{"formula": "individual Ir adatom on a one-atom-thick Cu overlayer lattice-matched to its Ir(111) substrate", "xc": "PBEsol", "remark": "the same calculation in r2SCAN+rVV10 missed its lab check on metal adatoms; the added element's arrangement is assumed", "adsorption energy from the free atom (negative if bound) [eV]": -5.329}
{"formula": "clean Ru(0001) surface", "case": "reaction Ru(dmbd)(CO)3 → C9H9O3Ru* + H* (by C-H scission; Ru(dmbd)(CO)3 = tricarbonyl(2,3-dimethylbutadiene)ruthenium) at a full inhibitor layer of acetylacetone (enol) (bound by Hacac → C5H7O2* + ½ H2; 2.5 per nm²), simulation cell cross-section 1.57 nm²", "xc": "r²SCAN+rVV10", "remark": "not checked against measurements; a product has no bond to the surface, and might desorb", "reaction energy (from the separated reactants to the adsorbed products) [eV]": 0.42}
{"formula": "amorphous InGaZnO_x (In/Ga/Zn molar ratio 3/1/1)", "case": "Zn atom (bonded to 4 O; 2.95 Å from the defect) at interstitial H (charge -1; as H on metal; nearest metals In at 1.9 Å, In at 1.9 Å, Ga at 2.7 Å, Zn at 3.0 Å and Zn at 3.0 Å)", "xc": "r2SCAN", "remark": "not checked against measurements; a learned potential made the glass; usually not the lowest form at this charge; includes a lasting rearrangement of the glass; without the cell's charged background, about 0.2 eV higher per unit of positive charge; with the core hole its sign may differ", "initial-state Zn 1s binding-energy shift (relative to its element's mean in the defect-free film) [eV]": -0.08, "initial-state Zn 1s binding-energy shift (relative to the same atom without the defect) [eV]": -0.45}
{"formula": "the reaction Mo(NH2)(OH)* + H* → Mo(NH2)* + H2O* on Mo/N-terminated β-Mo2N(001)", "xc": "optB88-vdW//rev-vdW-DF2", "remark": "this method puts whole depositions too far uphill; the program warned about an electronic state", "reaction energy (each species adsorbed separately) [eV]": 1.77}
{"formula": "lithium- and tantalum-codoped wurtzite GaN, with 8.33% and 8.33% of cation sites occupied, respectively", "case": "zero stress, one Ga40Li4Ta4N48 special quasirandom structure (SQS)", "xc": "LDA", "remark": "not checked against measurements", "static permittivity perpendicular to c (at fixed strain)": 11.08, "static permittivity along c (at fixed strain)": 15.38}
{"formula": "Ni2Si (dinickel silicide)", "sg": "Pnma", "case": "Ni vacancy, multiplicity 4, point symmetry .m., most stable such form found", "xc": "RPBE + dilute-defect thermodynamics with r²SCAN vibrations", "remark": "the same calculation in r2SCAN missed its lab check on diffusion in compounds", "log10 of the equilibrium concentration per lattice site at 400 °C (stoichiometric crystal)": -6.3, "log10 of the equilibrium concentration per lattice site at 400 °C (0.2 at.% excess Ni)": -7.6, "log10 of the equilibrium concentration per lattice site at 400 °C (0.2 at.% excess Si)": -2.5}
{"formula": "gas-phase dissociation PH(OMe) → PH + OCH3", "xc": "PBE0-D3(BJ)//ωB97X-D3(BJ)", "remark": "not checked against measurements", "bond dissociation energy at 0 K [eV]": 3.20}
{"formula": "first transition state in the aqueous cleavage of the Si-N bond of Si(NH2)3-NHSiH3 (a cluster model of silicon nitride) by H3PO4 with H3O⁺", "case": "3 further explicit waters, etchant at 1 mol/L, its parts already together, associative path; at this point: Si-O forms", "xc": "ωB97M-V/SMD//B3LYP-D4", "Si-N Wiberg bond order (bond to the leaving group)": 0.90, "intrinsic atomic orbital charge on the central Si [e]": 1.78, "intrinsic atomic orbital charge on the leaving N [e]": -1.16, "Si-O Wiberg bond order (forming bond)": 0.16}
{"formula": "aqueous half-reaction [SnF4(H2O)2] + 2 e⁻ ⇌ [SnF4]²⁻ + 2 H2O", "xc": "ωB97M-V/SMD//B3LYP-D4 with 12 explicit outer waters", "remark": "the method's mean absolute error on like measurements is 0.19 V", "standard reduction potential vs SHE [V]": -0.14}
{"formula": "the reaction CH3CH(CH3)NCH* → CH3CH(CH3)N* + CH* on Al/Ni-terminated NiAl(110)", "xc": "RPBE//rev-vdW-DF2", "remark": "not checked against measurements", "reaction energy (each species adsorbed separately) [eV]": -0.16}
{"formula": "clean NiSi(010) surface (indexed in Pnma with b as the shortest axis)", "case": "surface Ni atom (bonded to 5 Si, and to Si of the adsorbate; 1.4 Å below the adsorbate-free surface's top heavy atom) beside reacted SiH2 (split into SiH (on Ni and Si) and H (on Ni)), 0.89 nm⁻² coverage", "xc": "RPBE ΔSCF on r²SCAN+rVV10 geometries", "remark": "its lab check passed, but had no case like this; the thin slab distorts; the surface is metastable, as it has a lower form; other products may be lower", "core-level Ni 2p3/2 binding-energy shift (relative to the substrate's own line) [eV]": -0.27}
{"formula": "(010) 180° domain wall in orthorhombic Pca21 ZrO2", "case": "ε_biax = +2% in the plane ⊥ polar axis, tetragonal pattern kept, polar layers shifted by ½ cell", "xc": "r²SCAN+rVV10", "remark": "not checked against measurements", "theoretical band gap (of a single domain, on the supercell's k-mesh) [eV]": 4.39, "theoretical band gap (with the walls, on the supercell's k-mesh) [eV]": 4.40, "valence band edge relative to a single domain's [eV]": 0.01, "conduction band edge relative to a single domain's [eV]": 0.01}
{"formula": "Ti2InC MAX phase", "case": "monocrystalline, zero surface specularity, mean over crystallographic orientations", "xc": "r²SCAN + a Boltzmann size-effect model", "remark": "not checked against measurements; its bulk resistivity comes from a calculation that missed its lab check", "square-wire resistivity at 295 K (5 nm wide) [μΩ cm]": 100, "square-wire resistivity at 295 K (10 nm wide) [μΩ cm]": 59.8, "square-wire resistivity at 295 K (20 nm wide) [μΩ cm]": 39.3, "square-wire resistivity at 295 K (50 nm wide) [μΩ cm]": 27.2}
{"formula": "cyclo[SiSiSi] adsorbed on Rh(211)", "xc": "rev-vdW-DF2", "remark": "an adsorbate's atoms are at most weakly bonded to each other; some starts fell apart, so it may be short-lived", "shortest bond from adsorbate Si to surface Rh [Å]": 2.31, "longest Si-Si bond length within the adsorbate [Å]": 2.72}
{"formula": "P21/c ZrO2 with 6.25% of the cations replaced by La, charge-balanced by O vacancies at 1.56% site concentration", "case": "polar-phase (001) in-plane lattice, ε_∥ = -1%, this phase in its lowest-energy epitaxial orientation, single quasirandom Zr30La2O63 supercell", "xc": "r²SCAN+rVV10", "effective coordination number of La": 6.1, "mean bond length of La [Å]": 2.357, "effective coordination number of Zr": 6.6, "mean bond length of Zr [Å]": 2.133, "effective coordination number of O": 3.3, "mean bond length of O [Å]": 2.138}
{"formula": "aqueous cleavage of the Si-O bond of SiF2-O in the ring SiF2O(SiH2O) (a cluster model of strained SiO2) by F⁻", "case": "3 extra explicit H2O, [etchant] = 1 M, associative pathway", "xc": "LC-ωPBE-D3(BJ)/SMD//B3LYP-D4", "remark": "this method missed its lab check", "Gibbs energy of the reactant complex relative to the separated reactants (25 °C) [kJ/mol]": 41.3, "Gibbs energy of the intermediate relative to the separated reactants (adduct, 25 °C) [kJ/mol]": -66.1, "Gibbs energy of the second transition state relative to the separated reactants (Si-O breaks, 25 °C) [kJ/mol]": -44.7, "Gibbs energy of the product complex relative to the separated reactants (25 °C) [kJ/mol]": -131.6}
{"formula": "substitutional F on the O site in amorphous Ga-Zn-O (Ga:Zn = 1:5)", "case": "O site originally coordinated by two Ga at 1.82 and 1.84 Å and one Zn at 1.98 Å", "xc": "HSE06 (relaxed in HSE06)", "remark": "a learned potential made the glass; not checked against measurements; one site in one model", "reaction energy of filling the O vacancy (negative if favourable) (from ½F2, charge 0 when empty and +1 when filled, Fermi level at the conduction band minimum) [eV]": -4.09, "reaction energy of filling the O vacancy (negative if favourable) (from ½F2, charge +2 when empty and +1 when filled, Fermi level at the conduction band minimum) [eV]": -4.39}
{"formula": "Mo (molybdenum)", "sg": "Im-3m", "case": "interstitial H paired with Ti substituting for Mo, supercell, N_sites = 108", "xc": "PBEsol on rescaled r²SCAN geometries", "remark": "not checked against measurements", "binding energy (of the most stable configuration found, positive if they attract) [eV]": 0.224}
{"formula": "an extra Co atom in amorphous Si2N2O", "case": "charge 0, mean over cells' lowest sites", "xc": "HSE06 on r²SCAN geometries", "remark": "not checked against measurements; a learned potential made the glass; the guest binds to a flaw of the glass in some cells; the glass settled further in some cells", "solution energy (against a free Co atom) [eV]": -2.04}
{"formula": "(101) surface of α-cristobalite SiO2 with a single-silanol density of 4.9 nm⁻²", "case": "Br atom (in Br2HHfO; bonded to Hf; one of 2 alike) of the adsorbed product of the step O-HfBr3* + H2O → O-HfBr2(OH)* + HBr (earlier: HfBr4 binds at O-H and loses Br as HBr), 0.61 nm⁻² coverage", "xc": "PBEsol ΔSCF on r²SCAN+rVV10 geometries", "remark": "not checked against measurements; the product may have lower forms", "core-level Br 3d5/2 binding-energy shift (relative to Br bonded to Hf in gaseous HfBr4) [eV]": -1.66}
{"formula": "neutral Be atom interacting with a neutral Ta atom in vacuum", "case": "lowest state found, referenced to the free atoms", "xc": "scalar-relativistic ωB97M-V", "remark": "not checked against measurements", "interaction energy (0.45 Å apart) [eV]": 642.2, "interaction energy (0.5 Å apart) [eV]": 468.5, "interaction energy (0.6 Å apart) [eV]": 264.6}
{"formula": "4H-silicon carbide", "sg": "P6_3mc", "case": "complex formed by Mg replacing Si and a Si vacancy, kk configuration on the Si sublattice in 4H, +1 charge state, total spin 3/2, near-C1 symmetry", "xc": "PBEsol on HSE06 geometries", "remark": "such values missed their lab check; a state with opposed spins is lower; the ground state is unsure; not corrected for spin contamination; values under 150 MHz may be the supercell's", "zero-field splitting D (spin-spin part only) [MHz]": -811, "size of the zero-field splitting E (spin-spin part only) [MHz]": 45}
{"formula": "ZnO (P63mc) with Ti on 6.25% of the Zn sites (2.6×10²¹ cm⁻³)", "case": "periodic array of neutral dopants, at the undoped r2SCAN lattice, no spin-orbit coupling", "xc": "r2SCAN", "remark": "not checked against measurements; one dopant per cell can't show mixed charge states", "number of free electrons per dopant": 1}
{"formula": "pristine AlN(10-10)", "case": "C atom (bonded to 2 H, O and C) of intact adsorbed EtOH, 1.08 nm⁻² coverage", "xc": "HSE06 ΔSCF on r²SCAN+rVV10 geometries", "remark": "not checked against measurements; at best metastable, as a reacted form is lower", "core-level C 1s binding-energy shift (relative to C bonded to 2 H, O and C in gaseous EtOH) [eV]": 0.06}
{"formula": "F* adlayer on Si-terminated ZrSi2(021) (cell axes c < a < b)", "case": "cell cross-section 0.92 nm^2", "xc": "rev-vdW-DF2", "remark": "not checked against measurements", "mean formation energy per adsorbate (1.1 per nm², against F2(g)) [eV]": -4.20}
{"formula": "monoclinic HfO2, space group P21/c, with Sc on 12.5% and Nb on 12.5% of cation sites", "case": "zero stress, one Hf24Sc4Nb4O64 special quasirandom structure (SQS)", "xc": "HSE06", "mean static permittivity (at fixed strain)": 18.7, "lowest principal static permittivity (at fixed strain)": 15.4, "middle principal static permittivity (at fixed strain)": 19.4, "highest principal static permittivity (at fixed strain)": 21.4}
{"formula": "c-silicon", "case": "Rh substitutional, overall spin moment 1 μB when the defect charge is 0, 0 μB when it is -1", "xc": "DD-r²SCAN", "remark": "such barriers missed their lab check, and real ones can be far lower", "Marcus capture barrier (electron capture at charge 0) [eV]": 0.00, "Marcus capture barrier (hole capture at charge -1) [eV]": 0.74}
{"formula": "gas-phase reaction TiCl3(OEt) → TiCl3(OH) + C2H4", "xc": "transition-state theory on PBE0-D3(BJ)", "remark": "not checked against measurements", "log10 of the high-pressure rate constant in s⁻¹ (200 °C)": -12.5, "log10 of the high-pressure rate constant in s⁻¹ (300 °C)": -7.9, "log10 of the high-pressure rate constant in s⁻¹ (400 °C)": -4.6}
{"formula": "tetragonal (P42/nmc) phase of HfO2 doped with Al on 6.25% of cation sites, with 1.56% of the O sites vacant for charge compensation", "case": "polar-phase (001) in-plane lattice, ε_∥ = 0%, this phase in its lowest-energy epitaxial orientation, single quasirandom Hf30Al2O63 supercell", "xc": "LDA", "remark": "not checked against measurements; the tetragonal cell is distorted, and is tetragonal only on average", "mean optical permittivity": 5.03}
{"formula": "O2 interstitial in amorphous InGaZnO4 with a low mass density of 5.53 g cm⁻³", "case": "charge -1, as a superoxide ion, with O bonded to Zn at 2.10 Å, and O bonded to Zn at 2.05 Å", "xc": "r2SCAN", "remark": "a learned potential made the glass", "O-O bond length [Å]": 1.330, "highest harmonic wavenumber of the defect's atoms, with the host held [cm-1]": 1181, "mean Bader charge of that O [e]": -0.38}
{"formula": "F on O's site in amorphous Ga-Zn oxide (Ga:Zn = 5:1)", "case": "at an O site originally bonded to Ga at 1.82 Å, Ga at 1.84 Å, Ga at 1.95 Å", "xc": "r2SCAN", "remark": "a learned potential made the glass; not checked against measurements; one site in one model; may include the glass's own relaxation; the ion has left its site, so it's more like an interstitial near a neutral vacancy", "transition level below conduction band (+1/-1) [eV]": -0.12}
{"formula": "antiphase boundary on (0 0 1) with displacement vector 1/2[1 0 0] in fluorite AuAl2", "xc": "r2SCAN", "excess volume per area [Å]": 0.07, "shortest Al-Al distance [Å]": 2.99, "shortest Al-Au distance [Å]": 2.59, "shortest Au-Au distance [Å]": 3.13}